Simulation summary

Within r²SCAN, K3AmF7 (Cm) is found to have a calculated energy gap of 1.2 eV.
Within r²SCAN, Nb5Pd (Cmmm) is found to have a calculated energy gap of 0.0 eV.